Computed values

ZnPuF5 (C2/c)
functional: r²SCAN
ΔHf: -3.41 eV per atom